According to PET-OMAD-S (machine-learned potential), NiCuSn [I4/mmm, tetragonal] has a C44 of 62.35 GPa, a Voigt-Reuss-Hill Poisson ratio ν_VRH of 0.338, a longitudinal wave velocity of the polycrystalline aggregate of 4.554 km/s, a polycrystalline shear wave velocity of 2.254 km/s and a θ_D from the mean sound velocity of 309.7 K.

At the PET-OMat-S (machine-learned potential) level, InGa₂PBi₂ [I4̄m2, tetragonal] shows a C44 of 22.95 GPa, a Voigt-Reuss-Hill Poisson ratio ν_VRH of 0.316, a longitudinal wave velocity of the polycrystalline aggregate of 3.118 km/s, a polycrystalline shear wave velocity of 1.619 km/s and a θ_D from the mean sound velocity of 171.8 K.

According to SevenNet-0 (machine-learned potential), Zr₄TiVN₆ [P3m1, trigonal] has a C44 of 96.26 GPa, a Voigt-Reuss-Hill Poisson ratio ν_VRH of 0.356, a longitudinal wave velocity of the polycrystalline aggregate of 7.375 km/s, a polycrystalline shear wave velocity of 3.491 km/s and a θ_D from the mean sound velocity of 520.5 K.

According to GGA-PBEsol, ordered In₀.₃₇₅Ga₀.₆₂₅Sb [R3m, rhombohedral] has a C44 of 22.84 GPa, a Voigt-Reuss-Hill Poisson ratio ν_VRH of 0.279, a Vickers hardness (empirical model) of 3.693 GPa, a longitudinal wave velocity of the polycrystalline aggregate of 3.768 km/s, a polycrystalline shear wave velocity of 2.088 km/s and a θ_D from the mean sound velocity of 220.8 K.

At the SevenNet-0 (machine-learned potential) level, Hf₄Al [I4/m, tetragonal] shows a C44 of 13.11 GPa, a Voigt-Reuss-Hill Poisson ratio ν_VRH of 0.454, a longitudinal wave velocity of the polycrystalline aggregate of 3.231 km/s, a polycrystalline shear wave velocity of 0.942 km/s and a θ_D from the mean sound velocity of 116.0 K.

At the PET-OMat-S (machine-learned potential) level, Cs2ZnSnTe4 [I-42m] shows a C44 of 5.09 GPa, a Voigt-Reuss-Hill Poisson ratio ν_VRH of 0.262, a longitudinal wave velocity of the polycrystalline aggregate of 2.201 km/s, a polycrystalline shear wave velocity of 1.250 km/s and a θ_D from the mean sound velocity of 120.4 K.

According to MACE-MPA-0 (machine-learned potential), PtAgCu6 [P4/mmm] has a C44 of 77.62 GPa, a Voigt-Reuss-Hill Poisson ratio ν_VRH of 0.334, a longitudinal wave velocity of the polycrystalline aggregate of 4.338 km/s, a polycrystalline shear wave velocity of 2.166 km/s and a θ_D from the mean sound velocity of 305.4 K.

According to PET-OMat-S (machine-learned potential), Pt2PdGa [P4/mmm] has a C44 of 57.65 GPa, a Voigt-Reuss-Hill Poisson ratio ν_VRH of 0.383, a longitudinal wave velocity of the polycrystalline aggregate of 3.973 km/s, a polycrystalline shear wave velocity of 1.733 km/s and a θ_D from the mean sound velocity of 235.1 K.

At the SevenNet-0 (machine-learned potential) level, InAl2As2Bi [P3m1] shows a C44 of 13.53 GPa, a Voigt-Reuss-Hill Poisson ratio ν_VRH of 0.350, a longitudinal wave velocity of the polycrystalline aggregate of 3.658 km/s, a polycrystalline shear wave velocity of 1.757 km/s and a θ_D from the mean sound velocity of 192.1 K.

According to PET-MAD-S 1.6 (machine-learned potential), ScTi₅ [P6̄2m, hexagonal] has a C44 of 25.84 GPa, a Voigt-Reuss-Hill Poisson ratio ν_VRH of 0.379, a longitudinal wave velocity of the polycrystalline aggregate of 5.396 km/s, a polycrystalline shear wave velocity of 2.380 km/s and a θ_D from the mean sound velocity of 302.1 K.

At the PET-OMat-S (machine-learned potential) level, SrHfCoAs₂ [I4̄m2, tetragonal] shows a C44 of 20.75 GPa, a Voigt-Reuss-Hill Poisson ratio ν_VRH of 0.326, a longitudinal wave velocity of the polycrystalline aggregate of 3.669 km/s, a polycrystalline shear wave velocity of 1.864 km/s and a θ_D from the mean sound velocity of 223.1 K.

According to MACE-MPA-0 (machine-learned potential), InSbSe₂ [P4/mmm, tetragonal] has a C44 of 5.59 GPa, a Voigt-Reuss-Hill Poisson ratio ν_VRH of 0.353, a longitudinal wave velocity of the polycrystalline aggregate of 3.080 km/s, a polycrystalline shear wave velocity of 1.467 km/s and a θ_D from the mean sound velocity of 165.1 K.

According to PET-MAD-S 1.6+D3(BJ) (machine-learned potential), RbRhTe₂ [R3m, rhombohedral] has a C44 of 26.51 GPa, a Voigt-Reuss-Hill Poisson ratio ν_VRH of 0.274, a longitudinal wave velocity of the polycrystalline aggregate of 3.554 km/s, a polycrystalline shear wave velocity of 1.983 km/s and a θ_D from the mean sound velocity of 215.0 K.

At the PET-MAD-S 1.6 (machine-learned potential) level, K₂CdSnBi₂ [P3m1, trigonal] shows a C44 of 5.25 GPa and a Voigt-Reuss-Hill Poisson ratio ν_VRH of 0.290.

According to PET-OMat-S (machine-learned potential), Ni₃N [P6̄m2, hexagonal] has a C44 of 78.39 GPa, a Voigt-Reuss-Hill Poisson ratio ν_VRH of 0.315, a longitudinal wave velocity of the polycrystalline aggregate of 6.387 km/s, a polycrystalline shear wave velocity of 3.319 km/s and a θ_D from the mean sound velocity of 518.4 K.

According to PET-MAD-S 1.6 (machine-learned potential), LaRuRhAs₂ [I4̄m2, tetragonal] has a C44 of 19.78 GPa, a Voigt-Reuss-Hill Poisson ratio ν_VRH of 0.320, a longitudinal wave velocity of the polycrystalline aggregate of 4.037 km/s, a polycrystalline shear wave velocity of 2.076 km/s and a θ_D from the mean sound velocity of 258.4 K.

According to PET-OMAD-S (machine-learned potential), Na3InCl6 [R-3] has a C44 of 11.35 GPa, a Voigt-Reuss-Hill Poisson ratio ν_VRH of 0.303, a longitudinal wave velocity of the polycrystalline aggregate of 3.661 km/s, a polycrystalline shear wave velocity of 1.946 km/s and a θ_D from the mean sound velocity of 220.6 K.

According to PET-MAD-S 1.6 (machine-learned potential), LaYSeS [R3m, rhombohedral] has a C44 of 56.98 GPa, a Voigt-Reuss-Hill Poisson ratio ν_VRH of 0.309, a longitudinal wave velocity of the polycrystalline aggregate of 4.766 km/s, a polycrystalline shear wave velocity of 2.506 km/s and a θ_D from the mean sound velocity of 286.0 K.

At the PET-OMAD-S+D3(BJ) (machine-learned potential) level, AuCuIn₂Te₄ [I4̄2m, tetragonal] shows a C44 of 18.82 GPa, a Voigt-Reuss-Hill Poisson ratio ν_VRH of 0.386, a longitudinal wave velocity of the polycrystalline aggregate of 3.262 km/s, a polycrystalline shear wave velocity of 1.405 km/s and a θ_D from the mean sound velocity of 151.9 K.

According to PET-OMAD-S+D3(BJ) (machine-learned potential), LiPbP [P4/nmm, tetragonal] has a C44 of 4.01 GPa, a Voigt-Reuss-Hill Poisson ratio ν_VRH of 0.376, a longitudinal wave velocity of the polycrystalline aggregate of 3.220 km/s, a polycrystalline shear wave velocity of 1.436 km/s and a θ_D from the mean sound velocity of 181.1 K.

According to PET-OMat-S+D3(BJ) (machine-learned potential), K₂ThBr₆ [P3̄1m, trigonal] has a C44 of 2.02 GPa, a highest Γ-point phonon frequency of the simulation cell of 175.0 cm^-1 and a Voigt-Reuss-Hill Poisson ratio ν_VRH of 0.323.

According to MACE-MPA-0 (machine-learned potential), LiHf₂Ti [P4/mmm, tetragonal] has a C44 of 41.49 GPa, a Voigt-Reuss-Hill Poisson ratio ν_VRH of 0.300, a longitudinal wave velocity of the polycrystalline aggregate of 3.487 km/s, a polycrystalline shear wave velocity of 1.863 km/s and a θ_D from the mean sound velocity of 227.4 K.

At the PET-MAD-S 1.6 (machine-learned potential) level, BaGeAs [P-6m2] shows a C44 of 25.37 GPa and a Voigt-Reuss-Hill Poisson ratio ν_VRH of 0.358.

At the BEEF-vdW level, ordered CdS₀.₅Se₀.₂₅Te₀.₂₅ [P3m1, trigonal] shows a C44 of 11.97 GPa, a Voigt-Reuss-Hill Poisson ratio ν_VRH of 0.352, a longitudinal wave velocity of the polycrystalline aggregate of 3.474 km/s, a polycrystalline shear wave velocity of 1.658 km/s and a θ_D from the mean sound velocity of 178.5 K.